Calculated properties

Task: estimate the HSE06 result for H_i near the Al$_2$O$_3$/In$_{0.5}$Ga$_{0.5}$As(110) interface (8.0 Å into the In0.5Ga0.5As from interface 2, the lower (110) face of In0.5Ga0.5As against Al2O3, bonded to 1 As at charge +1, bonded to 1 Ga at charge -1) (remark: one site in one model; a metastable level; this method missed its lab check).
Answer: (0/-1) charge transition level above the VBM of In$_{0.5}$Ga$_{0.5}$As 0.34 eV, (0/-1) charge transition level below the CBM of In$_{0.5}$Ga$_{0.5}$As 0.18 eV, (0/-1) charge transition level above the a-Al$_2$O$_3$ VBM 3.70 eV and E$_C$ − E$_t$ (0/-1, a-Al$_2$O$_3$) 1.74 eV